thermal atomic layer deposition of Al3Ti on the aluminum-terminated (110) surface of Al3Ti from Ti(N(CH3)2)4, AlI3 and H2 pulsed in that order, doses: 10 Pa for 2 s then 100 Pa for 10 s then 100 Pa for 10 s, with 5 s purges | a mean-field microkinetic model on optB88-vdW//rev-vdW-DF2 (worse than guessing on published processes) (remark: this model missed its lab check; the model has no sink for the precursor's carbon, so any that stays limits growth; saturation is unsure, as dense layers rebuild the surface; etching, with solid TiC favoured; that may be false, as this functional puts deposition too far uphill; the amount may depend on the film's assumed reach) | net Al growth per cycle (300 °C): -7.7 atoms/nm² | net Ti growth per cycle (300 °C): -2.6 atoms/nm²
thermal ALD of CuAl2 on Al-terminated θ-CuAl2(001) from Cu(hfac)(vtms), then Al(N(CH3)2)3, then H2, doses: 10 Pa for 2 s then 100 Pa for 10 s then 100 Pa for 10 s, with 5 s purges, hfac: hexafluoroacetylacetonate, vtms: vinyltrimethylsilane, SiC5H12 | a mean-field microkinetic model on rev-vdW-DF2 (worse than guessing on published processes) (remark: this model missed its lab check; the model has no sink for the precursor's carbon, so any that stays limits growth; saturation is unsure, as dense layers rebuild the surface; no growth of CuAl2, with solid C favoured; that may be false, as this functional puts deposition too far uphill) | net Al growth per cycle (100 °C): 0.00 atoms/nm² | net Cu growth per cycle (100 °C): 0.00 atoms/nm² | net Al growth per cycle (200 °C): 0.00 atoms/nm² | net Cu growth per cycle (200 °C): 0.00 atoms/nm²
thermal ALD of RuAl on Al-terminated RuAl(100) from Ru(dmbd)(CO)3, then AlH3(N(CH3)3), doses: 10 Pa for 2 s then 100 Pa for 10 s, with 5 s purges, dmbd: 2,3-dimethylbutadiene | a mean-field microkinetic model on r2SCAN+rVV10//rev-vdW-DF2 (worse than guessing on published processes) (remark: this model missed its lab check; growth from the precursor alone may be false; the model has no sink for the precursor's carbon, so any that stays limits growth; some by-products' volatility is assumed; the cycles deposit an excess of the co-reactant's metal, with solid Al2O3 favoured; the co-reactant alone keeps depositing its own metal) | net Al growth per cycle (300 °C): 20 atoms/nm² | net Ru growth per cycle (300 °C): 0.00 atoms/nm² | net Al growth per cycle (400 °C): 1600 atoms/nm² | net Ru growth per cycle (400 °C): 0.00 atoms/nm²
thermal ALD of RhAl on Al/Rh-terminated RhAl(110) from RhCl3, then AlCl3, then H2, doses: 10 Pa for 2 s then 100 Pa for 10 s then 100 Pa for 10 s, with 5 s purges | a mean-field microkinetic model on optB88-vdW//rev-vdW-DF2 (worse than guessing on published processes) (remark: this model missed its lab check; growth from the precursor alone may be false; saturation is unsure, as dense layers rebuild the surface; no growth of RhAl; that may be false, as this functional puts deposition too far uphill; not yet steady) | net Al growth per cycle (100 °C): 0.00 atoms/nm² | net Rh growth per cycle (100 °C): 0.013 atoms/nm²
NiAl on Al/Ni-terminated NiAl(110) (thermal ALD, dosing order: Ni(Me-amd)2, Al(C2H5)3), doses: 10 Pa for 2 s then 100 Pa for 10 s, with 5 s purges, Me-amd: N,N'-dimethylacetamidinate | a mean-field microkinetic model on r2SCAN+rVV10//rev-vdW-DF2 (worse than guessing on published processes) (remark: this model missed its lab check; growth from the precursor alone may be false; the precursor already loosens a ligand as it lands; the model has no sink for the precursor's carbon, so any that stays limits growth; no growth of NiAl, with solid C favoured; that may be false, as this functional puts deposition too far uphill; not yet steady) | net Al growth per cycle (400 °C): 0.14 atoms/nm² | net Ni growth per cycle (400 °C): 0.00 atoms/nm²
thermal ALD of TiAl on Al-terminated γ-TiAl(110) from Ti(CH3CH(CH3)O)4, then Al(C2H5)3, doses: 10 Pa for 2 s then 100 Pa for 10 s, with 5 s purges | a mean-field microkinetic model on RPBE//rev-vdW-DF2 (worse than guessing on published processes) (remark: this model missed its lab check; the model has no sink for the precursor's carbon, so any that stays limits growth; saturation is unsure, as dense layers rebuild the surface; no growth of TiAl, with solid TiC favoured; that may be false, as this functional puts deposition too far uphill) | net Al growth per cycle (200 °C): 0.00 atoms/nm² | net Ti growth per cycle (200 °C): 0.00 atoms/nm²
thermal ALD of Al3Ta on Al-terminated Al3Ta(110) using Ta(CH3O)5, Al(CH3)2Cl and H2 in sequence, doses: 10 Pa for 2 s then 100 Pa for 10 s then 100 Pa for 10 s, with 5 s purges | a mean-field microkinetic model on optB88-vdW//rev-vdW-DF2 (worse than guessing on published processes) (remark: this model missed its lab check; the model has no sink for the precursor's carbon, so any that stays limits growth; saturation is unsure, as dense layers rebuild the surface; no growth of Al3Ta, with solid TaC favoured; that may be false, as this functional puts deposition too far uphill; not yet steady) | net Al growth per cycle (100 °C): -0.026 atoms/nm² | net Ta growth per cycle (100 °C): 0.016 atoms/nm²
thermal atomic layer deposition of IrAl from Ir(CH2CHCH2)(CO)3, followed by Al(CH3)3 and then H2, on the mixed Al/Ir-terminated IrAl(110) surface, doses: 10 Pa for 2 s then 100 Pa for 10 s then 100 Pa for 10 s, with 5 s purges | a mean-field microkinetic model on optB88-vdW//rev-vdW-DF2 (worse than guessing on published processes) (remark: this model missed its lab check; growth from the precursor alone may be false; the model has no sink for the precursor's carbon, so any that stays limits growth; no growth of IrAl, with solid C favoured; that may be false, as this functional puts deposition too far uphill; not yet steady) | net Al growth per cycle (100 °C): 0.00 atoms/nm² | net Ir growth per cycle (100 °C): 0.071 atoms/nm²